First-principles data

- Zr<sub>2</sub>PI<sub>2</sub> in P-3m1: r²SCAN+D4 crystal elongation from the Wulff construction 1, flatness of the minimum-surface-energy crystal shape 6.33, percentage area of the main crystallographic form in the equilibrium habit 73 %, Wulff-averaged surface energy 0.24 J/m^2, formation energy of a 5 nm nanoparticle -1.260 eV per atom
- HgInPSe(11-20) surface in R3m: r²SCAN+rVV10 ionisation energy 5.53 eV
- TlTe<sub>2</sub> in Cmcm: r²SCAN+rVV10 E<sub>form</sub> -0.11 eV per atom
- RbIr2Sb2 in I4/mmm, interstitial H: r²SCAN+rVV10 binding energy of a single interstitial H atom -0.53 eV, ΔV on adding one H atom 2.2 Å3, change in total magnetic moment of the cell on adding one H atom 0.00 Bohr magnetons